First-principles data

bixbyite indium sesquioxide, carbon–carbon defect pair (CO–CO), lowest-energy structure taken separately for each charge
functional: DD-r²SCAN
remark: not checked against measurements
relaxation volume ΔV_rel of the +2 charge state, Fermi energy at the valence band edge: 10.3 Å³
trace of the relaxation volume tensor for q = +2, EF at the CBM: 21.7 Å³
(dE_f/dε_∥)_min over orientations, (001) biaxial strain, tension positive, q = +2, EF = E_VBM: -212 meV/%
max. slope of formation energy vs. (001) biaxial tensile strain across orientational variants of the defect, q = +2, EF = VBM: -5 meV/%
minimum ∂E_form/∂ε over orientations, uniaxial tension along [110] with lateral relaxation, charge state +2, Fermi level at Ev: -73 meV/%
max. dE_f/dε over orientations (uniaxial stress ∥ [110], tensile ε > 0, q = +2, EF = E_VBM): 35 meV/%

α-quartz silicon dioxide (P3_221, No. 154), fluorine substituting for oxygen (FO), lowest-energy structure taken separately for each charge
functional: DD-r²SCAN
remark: not checked against measurements
relaxation volume ΔV_rel of the +1 charge state, Fermi energy at the valence band edge: -3.3 Å³
trace of the relaxation volume tensor for q = +1, EF at the CBM: 17.4 Å³
slope of defect formation energy vs. (001) biaxial tensile strain, charge state +1, Fermi level at VBM: 20 meV/%
minimum ∂E_form/∂ε over orientations, uniaxial tension along [100] with lateral relaxation, charge state +1, Fermi level at Ev: 5 meV/%
max. dE_f/dε over orientations (uniaxial stress ∥ [100], tensile ε > 0, q = +1, EF = E_VBM): 16 meV/%

3C-SiC (F-43m), P on Si's site next to a vacancy of C, in its lowest form at each charge
functional: hybrid DFT (HSE06)
remark: not checked against measurements
relaxation volume ΔV_rel of the +1 charge state, Fermi energy at the valence band edge: -2.4 Å³
trace of the relaxation volume tensor for q = +1, EF at the CBM: -2.8 Å³
slope of defect formation energy vs. (001) biaxial tensile strain, charge state +1, Fermi level at VBM: 46 meV/%
minimum ∂E_form/∂ε over orientations, uniaxial tension along [110] with lateral relaxation, charge state +1, Fermi level at Ev: -61 meV/%
max. dE_f/dε over orientations (uniaxial stress ∥ [110], tensile ε > 0, q = +1, EF = E_VBM): 109 meV/%

wurtzite zinc(II) oxide (P6_3mc, No. 186), nitrogen substituting for oxygen (NO), lowest-energy structure taken separately for each charge
functional: hybrid DFT (HSE06)
remark: not checked against measurements
relaxation volume of the defect with charge 0: 1.2 Å³
slope of the defect formation energy versus biaxial strain in the (001) plane (tensile positive) for charge state 0: -42 meV/%
minimum ∂E_form/∂ε over orientations, uniaxial tension along [100] with lateral relaxation, charge state 0: -20 meV/%
rate of change of the formation energy with uniaxial-stress tensile strain along [100], q = 0, highest value over orientations: -8 meV/%

indium gallium zinc oxide (InGaZnO4) (P2/m, No. 10), oxygen–gallium divacancy (VO–VGa), ordered cations, ground-state configuration in each charge state
functional: HSEsol
remark: not checked against measurements
relaxation volume of the defect with charge 0: 3.3 Å³

ferroelectric orthorhombic hafnium dioxide, vacancy–nitrogen defect pair (VO–NO), in the most stable geometry along its diffusion pathway
functional: hybrid DFT (HSE06)
remark: a rival form or path lies close; not checked against measurements
relaxation volume ΔV_rel of the -1 charge state, Fermi energy at the valence band edge: 0.5 Å³
trace of the relaxation volume tensor for q = -1, EF at the CBM: -0.9 Å³

zinc-blende SiGe, mercury substituting for silicon (HgSi), ordered alloy, lowest-energy configuration for each charge state
functional: DD-r²SCAN
remark: the spin is unsure; not checked against measurements
relaxation volume of the defect with charge 0: 11.0 Å³
slope of the defect formation energy versus biaxial strain in the (001) plane (tensile positive) for charge state 0: -77 meV/%
minimum ∂E_form/∂ε over orientations, uniaxial tension along [110] with lateral relaxation, charge state 0: -65 meV/%
rate of change of the formation energy with uniaxial-stress tensile strain along [110], q = 0, highest value over orientations: -9 meV/%

ruthenium metal (Ru) (P6_3/mmc, No. 194), molybdenum at a substitutional site (MoRu)
functional: DFT (r2SCAN)
point-defect relaxation volume from a 216-site supercell calculation: 2.0 Å³
shortest defect–Ru distance: 2.65 angstrom
QTAIM charge of the Mo defect atom: 0.85 e